formula & case & theory & remark & result \\
\hline
otherwise clean silicon (001)-(2×1) surface & reaction GeH3* → GeH2* + H* (decomposition of an adsorbed fragment; the group's H moves to a surface Si atom that is bonded to its site, and its Ge atom bonds to a surface Si atom that is bonded to its site) at neighbouring atoms of two dimers in one row (Si-GeH3 and Si-H), 2.36 nm² surface cell & r2SCAN+rVV10 & not checked against measurements & reaction energy (to the product, at the best site found) -1.02 eV \\
amorphous mixed oxide of indium, gallium and zinc in the atomic proportions 2:1:2 & O atom (neighbours Ga at 1.85 Å (which has 3 O), In at 2.09 Å (4 O), In at 2.10 Å (6 O); 2.98 Å from the defect) at an O vacancy (charge +1; the missing O was bonded to 1 In, 1 Ga and 1 Zn; nearest metals Ga at 1.9 Å, Zn at 2.1 Å, Zn at 2.6 Å, In at 3.0 Å and Ga at 3.7 Å) & r²SCAN & not checked against measurements; a learned potential made the glass; this form is never the stable one in HSE06 & isotropic ¹⁷O hyperfine coupling -61.1 MHz; principal ¹⁷O hyperfine value (smallest in size) -49.4 MHz; principal ¹⁷O hyperfine value (middle in size) -50.2 MHz; principal ¹⁷O hyperfine value (largest in size) -83.7 MHz \\
polar o-ZrO2 with 9.38% of the cations replaced by Ti & zero pressure, one Zr29Ti3O64 SQS & LDA & not checked against measurements & mean optical permittivity 5.70 \\
reaction Rh(acac)(cod)* → Rh(CH3C(O)CHC(CH2)O)(cod)* + H* on Rh(111) precovered with 1.3 acac per nm² & 1.57 nm² cell, acac: acetylacetonate, cod: 1,5-cyclooctadiene & RPBE//rev-vdW-DF2 & the reactant is unbound in this method, so this means little & activation barrier from the adsorbed reactant 0.65 eV \\